HSE run on monoclinic hafnium oxide, oxygen-site vacancy (V_O), charge -1, spin 1/2, on the O site with 4 Hf at a mean 2.20 Å, about C1 symmetry, nucleus: Hf with 6 O at 2.09 to 2.21 Å, 3.26 Å from the atom with the most spin (remark: hardly checked against measurements for such a metal; the orbital term is left out, and may be large; the isotropic part lacks core polarization) finished: isotropic ¹⁷⁷Hf hyperfine coupling a = -17.6 MHz, axial ¹⁷⁷Hf hyperfine coupling b (A∥ = a + 2b) = 7.40 MHz